DFT results

We ran r2SCAN on NbS₂Sn (space group P6₃/mmc) and found that its mean vibrational wavenumber of the Sn sublattice is 66 cm-1, its mean vibrational wavenumber of the Nb sublattice is 214 cm-1 and its mean vibrational wavenumber of the S sublattice is 296 cm-1. We ran r2SCAN+U on CoO₆Sr₂U (space group P2₁/c) and found that its rms atomic displacement of strontium per Cartesian direction at 298 K is 0.089 Å, its rms atomic displacement of cobalt per Cartesian direction at 298 K is 0.072 Å, its rms atomic displacement of uranium per Cartesian direction at 298 K is 0.060 Å and its rms atomic displacement of oxygen per Cartesian direction at 298 K is 0.096 Å.